PBE0-D3(BJ)//ωB97X-D3(BJ) run on gas-phase ion-pair dissociation e⁻ + IrI2 → IrI⁺ + I⁻ + e⁻ (remark: not checked against measurements) finished: thermochemical threshold energy at 0 K = 8.43 eV
r2SCAN-D4//ωB97X-D3(BJ) run on gas-phase dissociative electron attachment e⁻ + Ti(MeCp)F3 → TiF3 + MeCp⁻ (remark: not checked against measurements) finished: thermochemical threshold energy at 0 K = 1.76 eV
CCSD(T)//ωB97X-D3(BJ) run on gas-phase dissociative electron attachment e⁻ + hmds → (CH3)3SiN + SiMe3⁻, parent molecule: bis(trimethylsilyl)aminyl radical (remark: not checked against measurements) finished: thermochemical threshold energy at 0 K = 3.49 eV
CCSD(T)//ωB97X-D3(BJ) run on gas-phase dissociative electron attachment e⁻ + HfCpMe → HfCp + CH3⁻ (remark: not checked against measurements; spin-contaminated) finished: thermochemical threshold energy at 0 K = 2.89 eV
r2SCAN-D4//ωB97X-D3(BJ) run on gas-phase ion-pair formation e⁻ + TaCl3(OMe) → TaCl2(OMe)⁺ + Cl⁻ + e⁻ (remark: not checked against measurements) finished: thermochemical threshold energy at 0 K = 7.61 eV
ωB97M-V//ωB97X-D3(BJ) run on gas-phase ion-pair formation e⁻ + MoCpH → MoCp⁺ + H⁻ + e⁻ (remark: not checked against measurements; a ground state's spin is unsure) finished: thermochemical threshold energy at 0 K = 8.10 eV
B2GP-PLYP-D3(BJ)//ωB97X-D3(BJ) run on the gas-phase dissociative ionization e⁻ + HOI → IO + H⁺ + 2 e⁻ (remark: not checked against measurements) finished: thermochemical threshold energy at 0 K = 17.73 eV
B2GP-PLYP-D3(BJ)//ωB97X-D3(BJ) run on process RhH(OAc)2(g) + e⁻ → RhH(OAc)(g) + OAc⁺(g, rearranged) + 2e⁻ (remark: not checked against measurements) finished: thermochemical threshold energy at 0 K = 11.77 eV
CCSD(T)//ωB97X-D3(BJ) run on the gas-phase dissociative electron attachment e⁻ + FeOCl → FeO⁻ + Cl (remark: not checked against measurements; some of this molecule's thresholds have a large triples correction; a ground state's spin is unsure) finished: thermochemical threshold energy at 0 K = 2.68 eV
r2SCAN-D4//ωB97X-D3(BJ) run on gas-phase dissociative electron attachment e⁻ + SiF(OMe) → Si(OMe)⁻ + F (remark: not checked against measurements) finished: thermochemical threshold energy at 0 K = 5.78 eV
B2GP-PLYP-D3(BJ)//ωB97X-D3(BJ) run on gas-phase EI fragmentation pathway Cu(OH)2 + e⁻ → [Cu(OH)]⁺ + OH + 2e⁻ (remark: not checked against measurements) finished: thermochemical threshold energy at 0 K = 11.73 eV
r2SCAN-D4//ωB97X-D3(BJ) run on gas-phase dissociative electron attachment e⁻ + HfCpBr → HfBr + Cp⁻ (remark: not checked against measurements; a ground state's spin is unsure) finished: thermochemical threshold energy at 0 K = 3.08 eV
PBE0-D3(BJ)//ωB97X-D3(BJ) run on gas-phase ion-pair formation e⁻ + Si(nPr)(OMe) → Si(nPr)⁺ + OCH3⁻ + e⁻ (remark: not checked against measurements) finished: thermochemical threshold energy at 0 K = 9.70 eV
B2GP-PLYP-D3(BJ)//ωB97X-D3(BJ) run on reaction FeOF2(g) + e⁻ → FeOF(g) + F⁻(g) (remark: not checked against measurements; the double hybrid and the other functionals disagree; spin-contaminated; an electronic state is unsure; a ground state's spin is unsure) finished: thermochemical threshold energy at 0 K = -1.21 eV
CCSD(T)//ωB97X-D3(BJ) run on PtBr(CO) + Br⁺ + 2e⁻ channel in the electron ionization of gas-phase PtBr2(CO) (remark: not checked against measurements; includes a large, rough spin-orbit shift) finished: thermochemical threshold energy at 0 K = 13.86 eV
B2GP-PLYP-D3(BJ)//ωB97X-D3(BJ) run on process SiF2(NiPr2)(g) + e⁻ → SiF2(g) + NiPr2⁺(g, rearranged) + 2e⁻ (remark: not checked against measurements) finished: thermochemical threshold energy at 0 K = 7.11 eV
r2SCAN-D4//ωB97X-D3(BJ) run on the gas-phase dissociative ionization e⁻ + BaMe → Ba⁺ + CH3 + 2 e⁻ (remark: not checked against measurements) finished: thermochemical threshold energy at 0 K = 6.96 eV
ωB97M-V//ωB97X-D3(BJ) run on the gas-phase dissociative electron attachment e⁻ + CrOF2 → CrOF⁻ + F (remark: not checked against measurements) finished: thermochemical threshold energy at 0 K = 3.28 eV
B2GP-PLYP-D3(BJ)//ωB97X-D3(BJ) run on gas-phase dissociative electron attachment e⁻ + (SiMe2OMe)2O → CH3Si(O)(CH3)OCH3 + SiMe2(OMe)⁻, parent molecule: 1,3-dimethoxytetramethyldisiloxane (remark: not checked against measurements) finished: thermochemical threshold energy at 0 K = 5.24 eV
B2GP-PLYP-D3(BJ)//ωB97X-D3(BJ) run on gas-phase dissociative ionization e⁻ + HfH(NMe2) → HfH⁺ + NMe2 + 2 e⁻ (remark: not checked against measurements; the spin-orbit correction may lower a closed shell slightly too much) finished: thermochemical threshold energy at 0 K = 10.98 eV
B2GP-PLYP-D3(BJ)//ωB97X-D3(BJ) run on the gas-phase dissociative electron attachment e⁻ + Mg(tBu)Cl → MgCl + tBu⁻ (remark: not checked against measurements) finished: thermochemical threshold energy at 0 K = 2.14 eV
PBE0-D3(BJ)//ωB97X-D3(BJ) run on gas-phase EI fragmentation GaH3 + e⁻ → [GaH2]⁺ + H + 2e⁻ (remark: not checked against measurements) finished: thermochemical threshold energy at 0 K = 10.32 eV
ωB97M-V//ωB97X-D3(BJ) run on the gas-phase ion-pair formation e⁻ + SiMe2(SiH3) → SiMe(SiH3)⁺ + CH3⁻ + e⁻ (remark: not checked against measurements) finished: thermochemical threshold energy at 0 K = 10.36 eV
CCSD(T)//ωB97X-D3(BJ) run on gas-phase dissociative ionization e⁻ + MoCl(NMe2) → Mo(NMe2)⁺ + Cl + 2 e⁻ (remark: not checked against measurements) finished: thermochemical threshold energy at 0 K = 10.71 eV
ωB97M-V//ωB97X-D3(BJ) run on formation of the CO⁺/Cr(CO)4⁻ ion pair in electron collisions with free Cr(CO)5 molecules (remark: not checked against measurements) finished: thermochemical threshold energy at 0 K = 14.24 eV
ωB97M-V//ωB97X-D3(BJ) run on H-loss channel forming Ga(OH)2⁻ in DEA to gaseous GaH(OH)2 (remark: not checked against measurements) finished: thermochemical threshold energy at 0 K = 1.28 eV
B2GP-PLYP-D3(BJ)//ωB97X-D3(BJ) run on the gas-phase dissociative ionization e⁻ + TiCpH2 → TiCpH + H⁺ + 2 e⁻ (remark: not checked against measurements) finished: thermochemical threshold energy at 0 K = 15.95 eV
r2SCAN-D4//ωB97X-D3(BJ) run on reaction SiFClI(g) + e⁻ → SiClI(g) + F⁻(g) (remark: not checked against measurements) finished: thermochemical threshold energy at 0 K = 1.62 eV
B2GP-PLYP-D3(BJ)//ωB97X-D3(BJ) run on gas-phase EI fragmentation HCHO + e⁻ → [HCO]⁺ + H + 2e⁻ (remark: not checked against measurements) finished: thermochemical threshold energy at 0 K = 11.81 eV
r2SCAN-D4//ωB97X-D3(BJ) run on gas-phase dissociative electron attachment e⁻ + GaMe(AsH3) → Ga(AsH3)⁻ + CH3 (remark: not checked against measurements) finished: thermochemical threshold energy at 0 K = 1.73 eV
B2GP-PLYP-D3(BJ)//ωB97X-D3(BJ) run on gas-phase dissociative electron attachment e⁻ + GaMe2(OSiH3) → GaMe2 + SiH3O⁻ (remark: not checked against measurements) finished: thermochemical threshold energy at 0 K = 1.82 eV
ωB97M-V//ωB97X-D3(BJ) run on gas-phase ion-pair formation e⁻ + AlH(NMe3) → Al(NMe3)⁺ + H⁻ + e⁻ (remark: not checked against measurements) finished: thermochemical threshold energy at 0 K = 6.85 eV